Computed values

MgBa3Te4 (Pm-3m) / LDA (VWN) (remark: doubtful: it includes the strain energy of another functional's geometry) / energy relative to the composition-weighted average of BaTe and MgTe in their Fm-3m forms 146.7 meV per atom
MgBaTe2 (P4/mmm) / LDA (remark: doubtful: the cell and its end members may not have kept one structure) / energy relative to the composition-weighted average of BaTe and MgTe in their Fm-3m forms 247.6 meV per atom